Simulation summary

La$_{3}$Pd$_{7}$Ge$_{2}$ in I4/mmm was studied in DFT (r2SCAN), where its CIE 1976 lightness equals 75, its a* equals 0.00, its CIELAB b* equals 0.00 and its CIE 1976 a,b chroma equals 0.00.

Ti$_{2}$Fe$_{3}$Sn in P6$_{3}$/mmc was studied in DFT (r2SCAN), where its width of the hyperbolic frequency range equals 0.00 eV and its average interband dielectric loss factor ε″ over the 800–2500 nm band equals 49.

Rb$_{2}$UPuSe$_{6}$ in Fm$\bar{3}$m was studied in r2SCAN+rVV10, where its U spin moment magnitude (with SOC) equals 0.28 μB, its Pu spin moment magnitude (with SOC) equals 3.96 μB and its net spin magnetic moment including spin–orbit interaction equals 3.82 μB per formula unit.

Within DFT (r2SCAN), LaMgPt$_{4}$Ga$_{2}$ in R$\bar{3}$m is found to have a N(E$_{F}$) of 0.36 per eV per atom.

Within DFT (r2SCAN), Zr$_{7}$As$_{2}$P$_{2}$ in Imm2 is found to have an orbital-resolved DOS at E$_{F}$ for Zr 4d (eV⁻¹ per Zr atom) of 0.65, an orbital-resolved DOS at E$_{F}$ for As 4s (eV⁻¹ per As atom) of 0.007, an orbital-resolved DOS at E$_{F}$ for As 4p (eV⁻¹ per As atom) of 0.075 and an orbital-resolved DOS at E$_{F}$ for P 3p (eV⁻¹ per P atom) of 0.050.

Within hybrid DFT (HSE06), C$_{16}$H$_{11}$MnN$_{4}$O$_{3}$ in P$\bar{1}$ is found to have a computed E$_{g}$ (direct) of 3.50 eV and a computed SOC-corrected band gap of 3.45 eV.

BiCo(PO$_{4}$)$_{2}$ in P$\bar{3}$m1 was studied in r2SCAN+U, where its per-atom electron population of the occupied P(3p) states equals 1.0, its occupied P 3p band centre relative to the VBM equals -5.01 eV, its per-atom electron population of the occupied O(2p) states equals 5.0 and its occupied O 2p band centre relative to the VBM equals -2.83 eV.

AgAsSe$_{2}$ in R$\bar{3}$m was studied in DFT (r2SCAN), where its average QTAIM atomic volume of Ag equals 19.2 Å3, its average QTAIM atomic volume of As equals 17.8 Å3 and its average QTAIM atomic volume of Se equals 24.4 Å3.

RbAg$_{2}$CrCl$_{8}$ in P$\bar{1}$ was studied in hybrid DFT (HSE06), where its computed bandgap energy equals 1.4 eV.

Within DFT (r2SCAN), GdAlO$_{3}$ perovskite is found to have an elastic constant C$_{44}$ of 147 GPa, an elastic constant C$_{55}$ of 103 GPa and an elastic constant C$_{66}$ of 160 GPa.

Within r2SCAN+rVV10, CaMnTe$_{2}$ in P$\bar{3}$m1 is found to have a bulk elastic modulus of 48 GPa.

CaGeF6 in P312 was studied in r2SCAN shifted to the HSE06 gap, where its ordinary refractive index at 589 nm equals 1.41 and its RI at 589 nm (along c) equals 1.42.